Simulation summary

Within hybrid DFT (HSE06), a neutral Ti vacancy (site 2 of 2) in HfTi2VSi8 [P1] (36-atom cell) is found to have a density of states within about 0.4 eV of the Fermi level of 0.237 states/eV per atom.

Within B3PW91, a B substitutional on Ge (site 2 of 2) in Ge3N4 [P31c] (1 of 12 replaced) (remark: doubtful: a hybrid seldom loses a moment, so this one has probably kept a false state from its start) is found to have a computed widest gap near the Fermi level of 2.930 eV, a computed gap between filled and empty levels of 0.000 eV, a net spin moment of the cell of 0.000 μB and a largest spin moment on one atom of 0.207 μB.

Within HSEsol, a Sn substitutional on Si in PdLaMgSi2 [I-4m2] (1 of 10 replaced) is found to have a density of states within about 0.4 eV of the Fermi level of 0.206 states/eV per atom.

Ga4PtIr3 [P4/mmm] was studied in DFT (r2SCAN), where its volume equals 14.1 Å³/atom.

Within GW (G0W0@HSE06), SnBi4SiO10 [Cm] is found to have a computed band gap of 3.93 eV.

RuY6Sb2 [P-62m] was studied in DFT (r2SCAN), where its formation energy equals -0.79 eV/atom.

Within hybrid DFT (HSE06), the (100) surface of SrTe2 [I4/mcm] (3.5 Å film) is found to have an electron affinity of 3.45 eV.

V3Pd4 [Cmmm] was studied in SCAN+rVV10, where its density of states within about 0.4 eV of the Fermi level equals 0.850 states/eV per atom.

Within hybrid DFT (HSE06), Al3CuTi2 (10-10) [P63/mmc] (4.4 Å thick layer) (remark: doubtful: it includes the strain energy of another functional's geometry) is found to have a surface energy of 1.82 J/m2.

GdTe2 (100) [P4/nmm] (4.4 Å thick layer) was studied in DFT-PBEsol (remark: doubtful), where its net magnetic moment equals 2.32 μB/atom.

Pd6Y2B (0001) [R-3m] (13.9 Å thick layer) was studied in DFT-PBEsol, where its density of states within about 0.2 eV of the Fermi level equals 0.457 states/eV per atom.

Neutral Te on the Mo site (next to 4 S and 2 Te) in Mo4S4SeTe3 [Cm] (24-atom supercell, elemental reference states) was studied in r²SCAN+D3(BJ), where its formation energy equals 5.17 eV.

CuZr2Si4 (001) [Cmcm] (3.7 Å thick layer) was studied in hybrid DFT (HSE06) (remark: doubtful: it includes the strain energy of another functional's geometry), where its surface energy equals 1.61 J/m2.

Within rev-vdW-DF2, a neutral In-site vacancy (next to 1 N) in Ga3In3N4As2 [Cm] (cell size N_atoms = 36) is found to have a density of states within about 0.4 eV of the Fermi level of 0.124 states/eV per atom.

ThFr2I6 (10-10) [P-3m1] (7.3 Å thick layer) was studied in hybrid DFT (HSE06), where its ionization energy equals 6.22 eV.

Sn5NiY3 (10-10) [P-62m] (6.6 Å thick layer) was studied in DFT (r2SCAN), where its computed band gap equals 0.00 eV.

Within SevenNet-l3i5 (machine-learned potential), Zn substituting for Ta (site 2 of 2) in 4Hb-TaS2 [P63/mmc] (1 in 12) (remark: doubtful: it includes the strain energy of another functional's geometry) is found to have a substitution energy of 2.70 eV.

Within DFT (LDA), neutral Sn on the Te site (site 4 of 5) in SnZr4Se5Te5 [P3m1] (45-atom supercell, elemental reference states) (remark: doubtful: it includes the strain energy of another functional's geometry) is found to have a formation energy of 2.35 eV.

Within DFT (r2SCAN), the (100) surface of Ir8Ni3 [C2/m] (8.1 Å film) is found to have a density of states within about 0.2 eV of the Fermi level of 1.385 states/eV per atom.

Within hybrid DFT (HSE06), an O substitutional on As (site 2 of 3) in In6PAs5 [R3] (1 of 20 replaced) (remark: doubtful: it includes the strain energy of another functional's geometry) is found to have a substitution energy of -0.11 eV.

Within OFR2, a Fe substitutional on Ge in A15 Mo3Ge (1 of 8 replaced) (remark: doubtful) is found to have a net spin moment of the cell of 2.94 μB.

Tl2CaBr4 (001) [C2/m] (15.8 Å thick layer) was studied in sX-LDA, where its computed smallest direct gap equals 3.986 eV.

A Na substitutional on Sr in In4Sr2Ba3 [P-3m1] (1 of 8 replaced) was studied in DFT (r2SCAN), where its lattice constant a equals 5.948 Å, its lattice constant c equals 11.11 Å, its mean distance from the doped site to its 14 nearest neighbours equals 3.868 Å and its change in volume per atom equals -0.627 %.

ordered PbS0.75Se0.25 [P21/m] was studied in PET-OMat-S (machine-learned potential) (remark: without LO-TO splitting), where its highest zone-center phonon frequency equals 211 cm-1.